Computed values

[rev-vdW-DF2] Pb2TeS (P4/mmm), (110) surface, 12.6 Å film: ionization potential = 4.62 eV
[WC] Ge2SiH, 2D sheet, Cl substitution at the outermost H sites: ionization potential = 5.57 eV